Task: estimate the vdW-DF2 result for the point defect N_{O} (site 4 of 7) in Mg4Zn3O7 (#44) (N doping level: 2.86%).
Answer: total spin magnetic moment of the cell 0.999 Bohr magnetons and maximum local spin moment 0.304 Bohr magnetons

Q: What does MACE-MPA-0 (machine-learned potential) give for Be substituting for Si in Fe5Si3 (P63/mcm) (1 in 12)?
A: The ΔE_sub is 0.80 eV.

Task: estimate the BEEF-vdW result for La3ZnCd2Ga9 (#22).
Answer: calculated band-gap energy 0.00 eV

Q: What does GGA-PBEsol give for Ge substituting for O (5-fold site) in YAlO3 (Pnma) (1 in 24)?
A: The ΔE_sub is 12.23 eV.

Task: estimate the MACE-MPA-0 (machine-learned potential) result for Ag2Bi2ZrO4Se2 (#139).
Answer: mean atomic volume 16.8 Å³ per atom

Task: estimate the MACE-MPA-0 (machine-learned potential) result for a neutral W vacancy (site 2 of 3) in Ta2W5Mo (Pbam) (32-atom cell, from the pure elements).
Answer: E_form 4.15 eV

Q: What does PET-OMat-S (machine-learned potential) give for the point defect Hg_{Al} in Nb2AlC MAX phase (substituted fraction x = 1/8)?
A: The ΔE_sub is 1.04 eV.

Q: What does r²SCAN give for Mg3IrCu2 (10-10) (#164) (t_film = 7.6 Å)?
A: The work function φ is 3.42 eV.

Q: What does r²SCAN give for PdAuSn4 (#123)?
A: The formation energy per atom is -0.19 eV/atom.

Q: What does GGA-PBEsol give for the point defect Pb_{In} in InAlP2 (#115) (Pb doping level: 25%)?
A: The calculated E_gap (HOMO-LUMO) is 0.000 eV.

Task: estimate the r²SCAN result for ZrO2 (Pnma).
Answer: ρ 4.742 g/cm3, mean nearest-neighbour distance 2.087 angstrom, lattice parameter a 10.17 angstrom, lattice parameter b 3.283 angstrom, c 5.171 angstrom and mean bond length at the Zr site for 6-fold coordination 2.109 angstrom
In the lab, ZrO2 (baddeleyite, P21/c) shows a density of 5.89 g/cm³.

Q: What does r2SCAN+rVV10 give for the neutral point defect V_{Se} (next to 1 Cu and 3 Ti) in CuTi4InSe8 (#119) (28-atom simulation cell, with respect to the elemental phases)?
A: The E_form is 3.49 eV.

Task: estimate the GGA-PBEsol result for a neutral Ag vacancy (site 2 of 4) in Pt3Ag2 (P1) (30-atom cell, Pt-rich).
Answer: E_form 1.29 eV

Q: What does LDA give for a free-standing 2D crystal of MgSnSi2O6 (#146) (3-layer) (remark: doubtful)?
A: The orientationally averaged effective hole mass (harmonic average) is 9.335 m0.

Task: estimate the GGA-PBEsol result for a neutral V vacancy (14-fold site) in V4W3Cr (P4/mmm) (32-atom cell, from the pure elements).
Answer: E_form 4.06 eV

Q: What does BLYP give for CaRhN (110) (#123) (t_film = 7.5 Å)?
A: The D(E) averaged from about 0.2 eV below to about 0.2 eV above E_F is 0.426 states/eV per atom.

Q: What does r²SCAN give for the (001) surface of Sc2NiCu6 (C2/m) (11.2 Å film)?
A: The mean nearest-neighbour distance is 2.509 angstrom, the geometric slab thickness excluding atomic radii is 9.515 angstrom and the closest atom–atom distance is 2.454 angstrom.

Q: What does r²SCAN give for Sc3BiN (R-3m)?
A: The D(E) averaged from about 0.4 eV below to about 0.4 eV above E_F is 0.888 states/eV per atom.

Q: What does GGA-PBEsol give for the neutral point defect V_{Au} in Ba5RhAu2 (#55) (32-atom simulation cell, with respect to the elemental phases)?
A: The E_form is 1.44 eV.

Task: estimate the GGA-PBEsol result for Rb2MgMnF6 (#123) (remark: not the ground state).
Answer: calculated largest eigenvalue gap in the neighborhood of the Fermi level 2.017 eV and calculated E_gap (HOMO-LUMO) 2.017 eV

Q: What does r2SCAN+SOC give for Sb substituting for Te in a sheet of Pt3TeSe5 (1 in 4) (remark: doubtful: it includes the strain energy of another functional's geometry)?
A: The ΔE_sub is 0.81 eV.

Q: What does SCAN+rVV10 give for a free-standing 2D crystal of HfZrS2Se2 (#12) (1L)?
A: The calculated band-gap energy is 1.08 eV.

Q: What does r²SCAN give for the point defect Li_{W} in beta-tungsten diphosphide (Li doping level: 25%)?
A: The D(E) averaged from about 0.4 eV below to about 0.4 eV above E_F is 0.237 states/eV per atom.

Q: What does MS0 give for the (110) surface of K2MnH6 (Fm-3m) (8.6 Å film)?
A: The electron affinity is 2.80 eV.

Q: What does r2SCAN+rVV10 give for the neutral point defect C_{i} in Ti2TaFe (#123) (32-atom simulation cell, with respect to the elemental phases)?
A: The E_form is -1.81 eV.

Task: estimate the PET-OMat-S (machine-learned potential) result for HfPdCuSi2 (#119).
Answer: B_0 155 GPa

Task: estimate the rev-vdW-DF2 result for RuZn4 (110) (#87) (t_film = 13.2 Å).
Answer: work function φ 3.66 eV

Task: estimate the r²SCAN result for SrMg4Y3 (P4/mmm).
Answer: lattice parameter a 5.530 angstrom and c 7.757 angstrom

Q: What does BEEF-vdW give for the point defect Hg_{Al} (next to 8 Al and 4 Nb) in Ti2TaNbAl12 (#123) (Hg doping level: 2.08%)?
A: The D(E) averaged from about 0.4 eV below to about 0.4 eV above E_F is 0.337 states/eV per atom.

Q: What does rVV10 give for AuSb4Te7 (#164)?
A: The D(E) averaged from about 0.4 eV below to about 0.4 eV above E_F is 0.414 states/eV per atom.

Q: What does HSE12s give for V5BGe3 (#193)?
A: The D(E) averaged from about 0.4 eV below to about 0.4 eV above E_F is 0.472 states/eV per atom.

Task: estimate the GAM result for Pb3Sn2Se5 (100) (#71) (t_film = 8.5 Å).
Answer: electron affinity 3.43 eV